First-principles data

- magnesium chromite (space group No. 63), S replacing O (SO) (next to 3 Cr and 2 Mg), on 1 of 24 sublattice sites: DFT (r2SCAN) (remark: not the ground state) lattice constant a 2.908 Å, lattice parameter b 9.581 Å, c-axis lattice parameter 9.852 Å, mean dopant–neighbour distance over the 5 closest atoms 2.345 Å, ΔV_atom/V_atom 4.051 %
- Ga₂Al₄AsSb₅ (space group No. 5): DFT (r2SCAN) lattice constant a 6.084 Å, lattice parameter b 18.23 Å, c-axis lattice parameter 6.086 Å